According to GGA-PBEsol, the (100) surface of YRh2Sn (I4/mmm, no. 139) (4.5 Å thick film) has an E_vac − EF of 3.56 eV.
At the GGA-PBEsol level, the (10-10) surface of Mg3La3PdAu2 (P-62m, no. 189) (13.4 Å thick film) shows an E_vac − EF of 2.95 eV.
At the r²SCAN level, the (110) surface of Sr3Ca4Zn (P4/mmm, no. 123) (11.0 Å thick film) shows an E_vac − EF of 2.66 eV.
At the r²SCAN level, a (100)-cut slab of Pd8Au3 (≈8-Å-thick layer, film plane {510} in the underlying cubic frame, outermost Pd exchanged for Ag) shows an E_vac − EF of 4.78 eV.
At the optB88-vdW level, the (110) surface of Hf2Au3Cu (P4mm, no. 99) (9.8 Å thick film) shows an E_vac − EF of 4.69 eV.
At the r²SCAN level, the (101) surface of BaNiGe (P4/nmm) (11.3 Å film) shows an E_vac − EF of 3.11 eV.
According to vdW-DF3-opt2, the (100) surface of CrB-type MoB (6.3 Å thick film) has an E_vac − EF of 4.67 eV.
According to GGA-PBEsol, the (110) surface of AgCu4Zn5 (P4/mmm, no. 123) (8.1 Å thick film) has an E_vac − EF of 4.59 eV.
According to r2SCAN+SOC, the (100) surface of LaPt2B2C (I4/mmm, no. 139) (7.7 Å thick film) has an E_vac − EF of 4.05 eV.
According to HISS+SOC, the (11-20) surface of BaRh2Zn (R-3m, no. 166) (11.1 Å thick film) has an E_vac − EF of 3.04 eV.
According to vdW-DF-cx, the (110) surface of ScZrRuFe (F-43m, no. 216) (11.1 Å thick film) has an E_vac − EF of 4.23 eV.
According to r²SCAN, the (010) surface of Sr2Au3Ag (Cm, no. 8) (4.7 Å thick film) has an E_vac − EF of 3.89 eV.
At the HSE06 level, the (11-20) surface of NiAs-type CoSb (P63/mmc) (3.8 Å film) (remark: doubtful) shows an E_vac − EF of 4.25 eV.
According to WC, the (100) surface of Ta5Cr (Cmmm) (9.2 Å film) has an E_vac − EF of 4.43 eV.
According to HSE06, the (100) surface of In2Te (C2/m, no. 12) (12.5 Å thick film) has an E_vac − EF of 3.98 eV.
At the GGA-PBEsol level, a (100)-cut slab of ordered Hf0.5Zr0.5Zn2 (~8 Å slab cut parallel to {11-20} of the hexagonal parent structure, with Cd occupying the outermost Zn sites) shows an E_vac − EF of 4.70 eV.
At the HISS level, the (001) surface of Sr2AlO4 (I4/mmm, no. 139) (12.4 Å thick film) shows an E_vac − EF of 5.14 eV.
According to vdW-DF2, a bismuth atom occupying a platinum lattice site (site 4 of 4) in a sheet of ordered PtS0.75Se1.25 (dopant: Bi, 25%) (remark: doubtful) has an E_vac − EF of 5.44 eV.
At the HSE03 level, the (001) surface of ZrMoSi (Pnma, no. 62) (8.2 Å thick film) shows an E_vac − EF of 4.13 eV.
At the GGA-PBEsol level, the (010) surface of ScHfAu4 (C2/m, no. 12) (5.3 Å thick film) shows an E_vac − EF of 4.18 eV.
According to rMS-RPBEl, the (010) surface of ZrTiN (Pmmn, no. 59) (10.3 Å thick film) has an E_vac − EF of 2.91 eV.
According to GGA-PBEsol, a (001)-cut slab of PtCu2 (approx. thickness 11 Å, Ni instead of the outermost Cu) has an E_vac − EF of 5.49 eV.
At the r²SCAN level, the (001) surface of Hf2Ti2N3 (C2/m, no. 12) (10.1 Å thick film) shows an E_vac − EF of 3.50 eV.
According to LDA, the (001) surface of ScPdGa (Pnma) (3.7 Å film) has an E_vac − EF of 4.34 eV.